Computed values

Calculations on a single Mo adatom on one layer of pseudomorphic Co on Rh(111) with transition-state theory on r2SCAN+rVV10 with PBEsol's prefactor (remark: not checked against measurements; a lower route may have been missed; the adatom is metastable, as it's lower once it enters or rearranges the surface; it's partly embedded in the top layer; the added element's arrangement is assumed) yield a Γ<sub>hop</sub> per path in the easiest direction at 25 °C of 0.23 s⁻¹, a Γ<sub>hop</sub> per path in the easiest direction at 100 °C of 100 s⁻¹, a Γ<sub>hop</sub> per path in the easiest direction at 250 °C of 110000 s⁻¹ and a Γ<sub>hop</sub> per path in the easiest direction at 400 °C of 5e+06 s⁻¹.
With transition-state theory on RPBE with r2SCAN+rVV10's prefactor, we obtain for a single Y adatom on W(110) (remark: the same calculation in r2SCAN+rVV10 missed its lab check on barriers) a Γ<sub>hop</sub> per path in the easiest direction at 25 °C of 2.5e+07 s⁻¹, a Γ<sub>hop</sub> per path in the easiest direction at 100 °C of 2.4e+08 s⁻¹, a Γ<sub>hop</sub> per path in the easiest direction at 250 °C of 3e+09 s⁻¹ and a Γ<sub>hop</sub> per path in the easiest direction at 400 °C of 1.3e+10 s⁻¹.
With transition-state theory on PBEsol with r2SCAN+rVV10's prefactor, we obtain for a single W adatom on Ru(0001) with W in a quarter of its top layer (remark: not checked against measurements; the added element's arrangement is assumed) a Γ<sub>hop</sub> per path in the easiest direction at 25 °C of 1.4e-06 s⁻¹, a Γ<sub>hop</sub> per path in the easiest direction at 100 °C of 0.0065 s⁻¹, a Γ<sub>hop</sub> per path in the easiest direction at 250 °C of 100 s⁻¹ and a Γ<sub>hop</sub> per path in the easiest direction at 400 °C of 21000 s⁻¹.
Calculations on one Al adatom on strained Mo(110) (ε<sub>xx</sub> = ε<sub>yy</sub> = +1.5%) with transition-state theory on r2SCAN+rVV10 (remark: not checked against measurements) yield a Γ<sub>hop</sub> per path in the easiest direction at 25 °C of 15000 s⁻¹, a Γ<sub>hop</sub> per path in the easiest direction at 100 °C of 760000 s⁻¹, a Γ<sub>hop</sub> per path in the easiest direction at 250 °C of 6.5e+07 s⁻¹ and a Γ<sub>hop</sub> per path in the easiest direction at 400 °C of 7.7e+08 s⁻¹.